DFT results

crystal	symmetry	system	theory	remark	result
CrSi	Pm-3m	-	DFT-HSE06	-	electronic DOS in a window of about ±0.2 eV centered on the Fermi energy 0.356 states/eV per atom; spin polarisation near the Fermi level -69.98 %; max. atomic spin moment ms 2.059 Bohr magnetons
Fe5Pb	P-3m1	spin-restricted	DFT (LDA)	-	electronic DOS in a window of about ±0.2 eV centered on the Fermi energy 1.892 states/eV per atom
NbMoB2	Amm2	-	optB88-vdW	-	electronic DOS in a window of about ±0.2 eV centered on the Fermi energy 0.398 states/eV per atom; mean Fermi speed 5.405 10⁵ m/s
CdTeSe2	C2/m	-	r2SCAN+D3(BJ)	-	electronic DOS in a window of about ±0.2 eV centered on the Fermi energy 0.102 states/eV per atom; G_Hill 22.53 GPa; Young's modulus (Voigt–Reuss–Hill average) 59.39 GPa; isotropic Poisson ratio (VRH) 0.318; longitudinal sound speed in the polycrystalline material 3.642 km s⁻¹; speed of sound (shear waves, polycrystal) 1.881 km s⁻¹
MnNiZn2	I4/mmm	3 GPa	vdW-DF	-	electronic DOS in a window of about ±0.2 eV centered on the Fermi energy 0.467 states/eV per atom; mean Fermi speed 4.554 10⁵ m/s; spin polarisation near the Fermi level -38.27 %; max. atomic spin moment ms 3.355 Bohr magnetons
Ta4SnC2Se	P-6m2	+3% strain along [1-100], no Poisson relaxation	DFT-r2SCAN	-	electronic DOS in a window of about ±0.2 eV centered on the Fermi energy 0.339 states/eV per atom; longitudinal stress in uniaxial tension (+) or compression (−) 6.643 GPa
Ta4TiVFe2	P4/mmm	-	DFT-r2SCAN	doubtful: a missing or small moment may come from starting with too little spin, or none	electronic DOS in a window of about ±0.2 eV centered on the Fermi energy 0.624 states/eV per atom
Ti3HfCN3	P4/mmm	+4.5% [110] uniaxial strain	DFT-r2SCAN	-	electronic DOS in a window of about ±0.2 eV centered on the Fermi energy 0.390 states/eV per atom; elastic strain energy 28.44 meV/atom; longitudinal stress in uniaxial tension (+) or compression (−) 18.85 GPa
Ta2PtAl3	R-3m	-	WC	-	electronic DOS in a window of about ±0.2 eV centered on the Fermi energy 0.419 states/eV per atom
Zr2TiWSi4	Pm	ε_biax = +0.75% in the (001) plane	DFT-PBEsol	-	electronic DOS in a window of about ±0.2 eV centered on the Fermi energy 0.555 states/eV per atom; elastic strain energy 1.579 meV/atom; direction-averaged in-plane stress σip (positive for tension) 2.101 GPa
TaPt7	C2/m	-	DFT (LDA)	-	electronic DOS in a window of about ±0.2 eV centered on the Fermi energy 0.722 states/eV per atom
Ni2CuIn2	P-3m1	-	DFT-HSE06	-	electronic DOS in a window of about ±0.2 eV centered on the Fermi energy 0.407 states/eV per atom